First-principles data

HSE06 gives In4S3 [Pnnm] a calculated least direct gap of 1.13 eV and a calculated band gap with spin-orbit coupling of 1.13 eV.
r2SCAN+rVV10 predicts that BaPbTe [P4/nmm] has a density of 6.60 g/cm³, an energy above competing phases of 76 meV/atom, a cohesive energy of 3.94 eV/atom and a states at Fermi level of 0.26 per eV per atom.
r2SCAN predicts that Pr2RuCd4 [P4/nmm] has a formation energy of -0.28 eV/atom.
rev-vdW-DF2 gives Li3SnGe2 [I4_1/a] a formation energy of -0.29 eV/atom.
r2SCAN predicts that PdH [Pbam] has a density of 9.99 g/cm³, a cohesive energy of 3.27 eV/atom and a states at Fermi level of 0.215 per eV per atom. As measured, PdH (Fm-3m) has a cohesive energy of 3.29 eV per atom.
r2SCANh gives Li8TcO6 [R-3] a calculated band gap of 3.25 eV.
full matrix elements in PBEsol, on HSE06's bands gives BiMg2GaO6 [R3] (carriers: electrons) an electron mobility from full matrix elements of 180 cm²/(V s).
r2SCAN+rVV10 predicts that NaMoIO6 [P2_12_12] has a density of 4.56 g/cm³, an energy above competing phases of 22 meV/atom and a cohesive energy of 4.33 eV/atom.